DFT results

When the reaction O-H* + InEt3 → O-InEt2* + C2H6 (first ligand exchange) on hydroxylated α-Al2O3(0001), with 15.3 bridging OH per nm² (1.37 nm² cell) is calculated with r2SCAN+rVV10, the equilibrium length of the product's newly created In-O bond is 2.09 Å.
We ran r2SCAN+rVV10 on the reaction InMe3 → InMe2* + Me* (dissociative adsorption) on bare (-111) surface of monoclinic HfO2 (A_cell = 1.31 nm²) and found that its equilibrium length of the product's newly created In-O bond is 2.13 Å and its equilibrium length of the product's newly created C-Hf bond is 2.24 Å.